Calculations on orthorhombic Si2N2O [Cmc21] (uniaxially strained by -2.4% along [100]) with PBE yield an average electron effective mass of 0.47 mₑ.

With rev-vdW-DF2, we obtain for orthorhombic MgGeO2 [Cmc21] (uniaxially strained by +0.75% along [010]) an average electron effective mass of 0.42 mₑ.

With rVV10, we obtain for orthorhombic yttrium indium nitride Y3In5N8 [Cmm2] (-1.2% biaxial strain parallel to (001)) an average electron effective mass of 0.18 mₑ.

Calculations on trigonal GaBP2 [P3m1] with LDA (remark: doubtful: the gap is so narrow that the bands may be inverted) yield an average electron effective mass of 0.32 mₑ.

With LDA, we obtain for monoclinic KInP2S7 [C2] (-2.25% biaxial strain parallel to (001)) an average electron effective mass of 1.23 mₑ.

Calculations on monoclinic ordered Ga0.25Al0.75N [Cm] ((001)-plane biaxial strain: -1.5%, cell clamped out of plane) with PBE yield an average electron effective mass of 0.29 mₑ.

With PBEsol, we obtain for tetragonal calcium titanium tin oxide Ca2TiSnO6 [P4/mmm] (remark: doubtful) an average electron effective mass of 0.63 mₑ.

Calculations on trigonal Cd5HgS5Se [P3m1] (at 0.5 gigapascals) with PBE yield an average electron effective mass of 0.08 mₑ.

With GLLB-SC, we obtain for monoclinic Mg5HgSTe5 [Cm] an average electron effective mass of 0.22 mₑ.

With vdW-DF-cx, we obtain for trigonal GeBi2Sb2S7 [P3m1] an average electron effective mass of 0.23 mₑ.

With LDA, we obtain for Cs2Ni3P2I2 [Fmm2] (at 0.5 GPa) (remark: doubtful) an average electron effective mass of 0.73 mₑ.

Calculations on rhombohedral Cd7S5Se2 [R3m] (uniaxially strained by +1% along [1-100]) with PBEsol yield an average electron effective mass of 0.09 mₑ.

With PBEsol, we obtain for SnSi3O8 [P3m1] an average electron effective mass of 0.77 mₑ.

With PBE, we obtain for Tl3AsSe3 [R3m] (+1% biaxial strain in the (10-10) plane) an average electron effective mass of 0.40 mₑ.

Calculations on rhombohedral ordered LiTa0.5Nb0.5O3 [R3] (+2% biaxial strain parallel to (0001)) with PBEsol (remark: doubtful) yield an average electron effective mass of 1.37 mₑ.

With GFN1-xTB (tight binding), we obtain for orthorhombic BN [Fmm2] (uniaxially strained by +2.4% along [100]) an average electron effective mass of 0.97 mₑ.